Formula & System & Theory & Quadrupole coupling eQVzz/h of ¹³⁷Ba [MHz] & Net spin on the atom (in its Voronoi cell) [electrons] \\
\hline
monoclinic HfO$_{2}$ & Ba$_{Hf}$-W$_{Hf}$ complex, charge -2, spin 1, about C1 symmetry, nucleus: Ba with 8 O at 2.35 to 3.34 Å, part of the defect, 3.38 Å from the atom with the most spin & r2SCAN on HSE06 geometries & 122 & 0.001 \\